r²SCAN with HSE06 band edges gives substitutional Mg on the Y site in YIn3S6 (yttrium indium sulfide) in No. 11 a ZPL (e⁻ capture at q = 0) of 1.39 eV, a Franck-Condon shift d_FC for capture of an electron by a center of charge 0 of 0.63 eV, an average vibrational quantum for electron capture by a centre of charge 0 of 25 meV, a lower bound on the electron–phonon coupling strength (Huang–Rhys S) for electron capture at defect charge 0 of 25.5, a classical barrier for electron capture by multiphonon emission at a center of charge 0 of 0.23 eV and a peak emission energy E_em for electron capture at charge 0 (if radiative) of 0.76 eV.